Calculated properties

crystal; system; method; remark; W_sep, cleavage plane in Mo behind its interfacial layer [J/m^2]
the coincidence interface of Mo(110) with two sheets of graphene; matched at 16:22 surface cells, rotated by 6.2°, graphene strained by -0.1% and -2.6%; r2SCAN+rVV10; "not checked against measurements; an idealized interface; a lower structure may exist; its electronic or magnetic state is unsure"; 6.68
coincidence interface of Mo(110) with Ru(0001); commensurate 15:16 supercell, rotated 24.7°, with Ru strained 3%/0.9%; PBEsol; "not checked against measurements; an idealized interface"; 6.22
coincidence interface of Mo(110) with β-Si3N4(0001); commensurate 15:2 interface supercell, rotated 19.5°, Si3N4 strained 3.6%/1.5%; r2SCAN; "not checked against measurements; an idealized interface; the partner is strained, as a thick film wouldn't be; a lower structure may exist"; 5.85
coincidence interface of Mo(110) with bcc Ta(110); commensurate 9:8 supercell, rotated 19.5°, with Ta strained 1.1%/1.1%; PBEsol; "not checked against measurements; an idealized interface; a lower structure may exist; an atom of the conductor has entered the other material"; 6.23
coincidence interface of Mo(110) with Al-terminated α-Al2O3(0001); commensurate 11:4 interface supercell, rotated 7.1°, Al2O3 strained 2.4%/-3.9%; PBEsol; "not checked against measurements; an idealized interface; the partner is strained, as a thick film wouldn't be; its electronic or magnetic state is unsure"; 6.22